Simulation summary

At the PBEsol on HSE06 geometries level, C on B's site next to C on B's site in h-BN in P63/mmc (at the measured lattice, charge +1, spin 1/2, about C2v symmetry, nucleus: B with 3 N at 1.44 to 1.47 Å, 2.5 Å from the atom with the most spin, mean of 2 alike) shows an a_iso(¹¹B) of 1.09 MHz, a ¹¹B anisotropic hyperfine constant b (A∥ = a + 2b) of 1.56 MHz, a nuclear quadrupole coupling constant of ¹¹B of 3.20 MHz and a Voronoi spin population of the atom of 0.026 electrons.

According to rev-vdW-DF2, an ordered monolayer of the thiol C8H18S (R-SH → RS* + H*, R = octyl, H* on a surface anion) on bare (100)-oriented MgO surface (coverage 3.79 molecules nm⁻², 1 per surface cell) (remark: this kind of calculation missed its lab check; such changes were mostly too negative; protons moved, so the layer isn't quite the equation's product) has a change in work function after coating, taken as the vacuum-level step with band bending neglected of -0.96 eV.

According to r2SCAN with a full core hole, an O atom (neighbours Ga at 1.89 Å (which has 4 O), In at 2.25 Å (5 O), In at 2.29 Å (5 O), In at 2.36 Å (5 O); 2.66 Å from the defect) at an O vacancy (charge +2; the missing O was bonded to 1 In, 1 Ga and 1 Zn; nearest metals In at 2.2 Å, Zn at 2.7 Å, Ga at 2.8 Å, Zn at 3.0 Å and Zn at 3.2 Å) in amorphous InGaZnO4 of low density (5.24 g/cm³) (1 eV broadening, energy scale calibrated to ZnO's measured peak) (remark: not checked against measurements; a learned potential made the glass) has a X-ray absorption cross-section σ at O K-edge peak 1 of 4 of 0.97 Mb, an O K-edge absorption cross section at the 2nd of 4 peaks of 0.69 Mb, an oxygen K-edge X-ray absorption cross section at peak 3 of 4 of 0.73 Mb and a peak absorption cross section σ_peak at the oxygen K edge (4th peak out of 4) of 0.44 Mb.

At the r2SCAN with half a core hole level, an O atom (neighbours Ga at 1.82 Å (which has 4 O), Ga at 1.83 Å (4 O), In at 2.32 Å (6 O)) in amorphous multicomponent oxide with In, Ga and Zn cations in a mole ratio of 2:3:1 (sample 5, generated by quenching, no defect introduced, smeared by 1 eV, energy axis anchored to the peak position measured for ZnO) (remark: such values missed their lab check; a learned potential made the glass) shows an O K-edge onset energy (σ = 0.25 Mb) of 532.63 eV, a normalized first moment of the O K-edge XAS spectrum over 528–548 eV of 538.78 eV, a location of the 1st of 3 maxima in the O K-edge absorption cross-section of 534.8 eV, an E_peak (O K-edge XAS, 2nd of 3 peaks) of 536.5 eV and an energy position of peak 3 of 3 in the O K-edge absorption spectrum of 538.4 eV.